{"formula": "clean (111) surface of copper in comparison with amorphous TiO2 bearing 4.1 OH per square nanometer", "case": "initial uptake of HfCl4 after the inhibitor (dimethylamino)trimethylsilane (100 Pa; a layer with a one-molecule gap in each cell wherever it stays), precursor supplied at 10 Pa", "xc": "transition-state theory on r2SCAN+rVV10 (no better than guessing on published processes)", "remark": "this method missed its lab check on sticking probabilities; first steps on ideal surfaces, not a film's selectivity; one patch of a glass that a learned potential made; the limits are for a further step that takes 1 s or no time; this approach missed its lab check on selectivity", "lower bound on the base-10 logarithm of the uptake rate on Cu(111) relative to TiO2 at 150 °C": -3.0, "lower bound on the base-10 logarithm of the uptake rate on Cu(111) relative to TiO2 at 250 °C": -5.5, "lower bound on the base-10 logarithm of the uptake rate on Cu(111) relative to TiO2 at 350 °C": -7.2, "upper estimate of log10 of the uptake rate on Cu(111) relative to TiO2 at 150 °C": 0.0, "upper estimate of log10 of the uptake rate on Cu(111) relative to TiO2 at 250 °C": 0.0, "upper estimate of log10 of the uptake rate on Cu(111) relative to TiO2 at 350 °C": 0.0}